Q: What does PBE give for a sheet of P2O3?
A: The electron affinity χ is 2.60 eV.

Task: estimate the LDA result for a two-dimensional structure of Nb2HfMoS4Se4.
Answer: electron affinity χ 5.87 eV

Task: estimate the PBE0@PBE result for a two-dimensional structure of GeS (-2.4% biaxial strain in its plane).
Answer: electron affinity χ 2.89 eV

Task: estimate the PBEsol result for a two-dimensional structure of CuTe2Cl (+2.4% biaxial strain in its plane).
Answer: electron affinity χ 4.19 eV

Task: estimate the LDA+SOC result for a sheet of PtSSe (remark: doubtful).
Answer: electron affinity χ 5.04 eV

Task: estimate the PBE result for a sheet of MoO3.
Answer: electron affinity χ 6.58 eV

Task: estimate the rev-vdW-DF2 result for a two-dimensional structure of SnAs2Se4 (remark: doubtful).
Answer: electron affinity χ 5.28 eV

Q: What does HSEsol give for a two-dimensional structure of InSbSTe2 (remark: doubtful)?
A: The electron affinity χ is 5.25 eV.

Q: What does PBE give for a two-dimensional structure of SnBiInTe4 (remark: doubtful)?
A: The electron affinity χ is 4.52 eV.

Task: estimate the PBE0@PBE result for a sheet of SnMgO2.
Answer: electron affinity χ 2.33 eV

Task: estimate the r2SCAN result for a sheet of BiSb3Se2Te4.
Answer: electron affinity χ 4.34 eV

Task: estimate the PBEsol result for a two-dimensional structure of Sb2Se3 (+1% uniaxial strain along a shortest lattice vector).
Answer: electron affinity χ 4.54 eV